DFT results

According to PBEsol+DMFT at 600 K, rhombohedral MnTcBr6 (R-3) (double counting: following, kelvin: 600) has a magnetic-ion share of the DOS at whichever edge of that gap has the smaller share of 43 %.

According to PBEsol+DMFT at 600 K, monoclinic Li3Ni2RuO6 (C2/m) (double counting: following, kelvin: 600) has a magnetic-ion share of the DOS at whichever edge of that gap has the smaller share of 53 %.

At the PBEsol+DMFT at 600 K level, monoclinic ordered K0.5Li0.5NiO2 (C2/m) (double counting: following, kelvin: 600) shows a magnetic-ion share of the DOS at whichever edge of that gap has the smaller share of 48 %.

According to PBEsol+DMFT at 600 K, monoclinic MgFeO2 (C2/m) (double counting: following, kelvin: 600) has a magnetic-ion share of the DOS at whichever edge of that gap has the smaller share of 62 %.

At the PBEsol+DMFT at 600 K level, monoclinic Tl2MnO4 (C2/m) (double counting: following, kelvin: 600) shows a magnetic-ion share of the DOS at whichever edge of that gap has the smaller share of 0.0 %.

According to PBEsol+DMFT at 600 K, Rb2CoCl4 (Pnma) has a magnetic-ion share of the DOS at whichever edge of that gap has the smaller share of 85 %.

At the PBEsol+DMFT at 600 K level, monoclinic Li2FeO3 (P21/c) (double counting: following, kelvin: 600) shows a magnetic-ion share of the DOS at whichever edge of that gap has the smaller share of 46 %.

According to PBEsol+DMFT at 600 K, monoclinic KFeCr2O8 (C2/m) has a magnetic-ion share of the DOS at whichever edge of that gap has the smaller share of 2 %.

According to PBEsol+DMFT at 600 K, MnNbBr6 (R-3) (double counting: following, kelvin: 600) has a magnetic-ion share of the DOS at whichever edge of that gap has the smaller share of 0.0 %.

At the PBEsol+DMFT at 600 K level, cubic Ba2MnTcO6 (Fm-3m) (double counting: following, kelvin: 600) shows a magnetic-ion share of the DOS at whichever edge of that gap has the smaller share of 0.0 %.

According to PBEsol+DMFT at 600 K, orthorhombic LaFeO3 (Pnma) has a magnetic-ion share of the DOS at whichever edge of that gap has the smaller share of 38 %.

At the PBEsol+DMFT at 600 K level, CdCl2-type cobalt chloride (R-3m) shows a magnetic-ion share of the DOS at whichever edge of that gap has the smaller share of 92 %.

At the PBEsol+DMFT at 600 K level, Cs2FeO3 (Cmcm) (double counting: following, kelvin: 600) shows a magnetic-ion share of the DOS at whichever edge of that gap has the smaller share of 0.0 %.

According to PBEsol+DMFT at 600 K, monoclinic Mn3Ti3O8 (P2/c) (double counting: following, kelvin: 600) has a magnetic-ion share of the DOS at whichever edge of that gap has the smaller share of 83 %.